Calculated properties

ordered In₀.₂₅Ga₀.₂₅Al₀.₅N (space group Pm), neutral N vacancy defect (site 1 of 8), 32-atom host supercell | DFT-PBEsol (remark: doubtful) | net spin magnetisation per cell 0.500 Bohr magnetons | maximum local spin moment 0.030 Bohr magnetons